First-principles data

Formula; Space group; System; Theory; Remark; Result
elementary step Al(C2H5)3* → Al(C2H5)2* + C2H5* over the Al termination of θ-CuAl2(001) in the presence of 1.1 preadsorbed acac ligands per nm²; -; 1.83 nm² cell, acac: acetylacetonate; r2SCAN+rVV10//rev-vdW-DF2; "the same calculation in rev-vdW-DF2 missed its lab check on clean surfaces' barriers; the clean surface's cell may differ in width"; ΔΔE_TS (covered − clean, each vs. gas phase) 0.07 eV
gaseous RhF2; -; name: rhodium difluoride; binary-encounter-Bethe (BEB) theory on Hartree-Fock orbitals with an ωB97M-V threshold; "not checked against measurements; Hartree-Fock's electronic state may differ from DFT's"; "⟨σ_ion v⟩ for Maxwellian electrons at kT_e = 2 eV 3.6e-17 m³/s; ⟨σ_ion v⟩ for Maxwellian electrons at kT_e = 3 eV 4.4e-16 m³/s; ⟨σ_ion v⟩ for Maxwellian electrons at kT_e = 5 eV 4.2e-15 m³/s; ⟨σ_ion v⟩ for Maxwellian electrons at kT_e = 10 eV 2.9e-14 m³/s"
interstitial H in amorphous In-Ga-Zn oxide (In:Ga:Zn = 1:3:2); -; -; HSE; "a learned potential made the glass; not checked against measurements; in r2SCAN it would probably ionise first at some sites"; standard deviation among sites of the lowest barrier to a single H jump between cations, q = -1 0.34 eV
the reaction Ru(dmbd)(CO)3(g) + 3 HCHO(g) → Ru(s) + CH3CCH(g) + 3 C2H4(g) + 3 CO2(g); -; dmbd: 2,3-dimethylbutadiene; RPBE//rev-vdW-DF2; this method missed its lab check, putting depositions too far uphill; "electronic contribution to the reaction energy -1.00 eV; reaction free energy at 200 °C with each gas at 1 bar -2.99 eV; reaction free energy at 300 °C with each gas at 1 bar -3.39 eV; reaction free energy at 400 °C with each gas at 1 bar -3.78 eV"
Al(Me-amd)I2 adsorbed on Al/Ni-terminated NiAl(110); -; Me-amd: N,N'-dimethylacetamidinate; optB88-vdW//rev-vdW-DF2; "the same calculation in rev-vdW-DF2 missed its lab check; some starts fell apart, so it may be short-lived"; "E_ads (negative if bound) -1.83 eV; E_f [Al(s)/CH4(g)/NH3(g)/HI(g)/H2(g) references] -0.96 eV"
a-In–Ga–Zn–O with cation ratio In:Ga:Zn = 5:1:6; -; "In atom (neighbours O at 2.10, 2.11, 2.18, 2.19 and 2.26 Å; nearest metal Ga at 3.17 Å; 5.65 Å from the defect) at an O vacancy (charge +1; the missing O was bonded to 1 In and 3 Zn; nearest metals In at 2.0 Å, Zn at 2.4 Å, Zn at 2.5 Å, Zn at 2.7 Å and Zn at 3.7 Å)"; HSE06 on r2SCAN geometries; "a learned potential made the glass; this form is never the stable one in HSE06"; "s-projected atomic spin population (PAW sphere) 0.004 electrons; l = 1 projected spin population in the atom's PAW augmentation sphere 0.002 electrons; spin-up minus spin-down d occupation in the atom's PAW sphere 0.001 electrons"
perovskite cell of 4 SrTiO3 units with 3 of its strontium atoms replaced by barium; -; lowest arrangement found, (110) film at +2% biaxial strain, space group Pm; r2SCAN+rVV10; "not checked against measurements; for one orientation of the dopants"; "strain-induced energy change ΔE from the zero-stress state 41.2 meV per formula unit; in-plane stress (σ_xx + σ_yy)/2 (tensile positive) 5.0 GPa"
α-quartz SiO2; P3221; Ag on Si's site, charge -2, spin 1/2, about C2 symmetry, nucleus: O with 1 Si at 1.56 Å and 1 Ag at 1.99 Å, 1.99 Å from the atom with the most spin, mean of 2 alike; HSE; -; "¹⁷O HFC principal value A_ii (lowest in magnitude) -20.3 MHz; ¹⁷O principal hyperfine coupling constant (middle by magnitude) -20.7 MHz; oxygen-17 hyperfine interaction tensor eigenvalue farthest from zero -74.6 MHz; core-polarisation term of the isotropic ¹⁷O HFCC 14.2 MHz"